{"formula": "PbAl₂Si₂O₈", "sg": "P3̄", "xc": "HSE", "computed VBM–CBM gap [eV]": 5.70}
{"formula": "Na2Nb6C3O6", "sg": "P63/mcm", "xc": "r²SCAN", "computed VBM–CBM gap [eV]": 0.00}
{"formula": "Sn₂GeO₆", "sg": "P2₁/c", "xc": "HSE", "computed VBM–CBM gap [eV]": 2.90}
{"formula": "ordered Hg₀.₅Cd₀.₅Te₀.₂S₀.₈", "sg": "I4̄", "xc": "HSE", "computed VBM–CBM gap [eV]": 0.97}